HSE06 ΔSCF on r²SCAN+rVV10 geometries run on bare a-InGaZnO4, surface In atom (bonded to 4 O; 0.7 Å below the adsorbate-free surface's top heavy atom) beside reacted GaEt3 (split into C4H10Ga (on O) and C2H5 (on Ga)), adsorption density 0.86 nm⁻² (remark: its lab check passed, but had no case like this; one small patch, and a learned potential made the glass; other products may be lower) finished: E_B(In 3d5/2) − E_B(substrate In 3d5/2) = 0.28 eV
r²SCAN ΔSCF on r²SCAN+rVV10 geometries run on clean bixbyite In2O3(111) surface, surface In atom (bonded to 4 O, and to Cl of the adsorbate; 0.9 Å below the adsorbate-free surface's top heavy atom; one of 2 alike) beside the adsorbed product of the step MoO2Cl2 → MoO2Cl* + Cl*, adsorption density 0.56 nm⁻² (remark: its lab check passed, but had no case like this; the product may have lower forms) finished: E_B(In 3d5/2) − E_B(substrate In 3d5/2) = 0.49 eV, In 3d5/2 initial-state shift vs. the substrate line = 0.43 eV, final-state contribution to the In 3d5/2 core-level shift relative to the substrate peak = 0.06 eV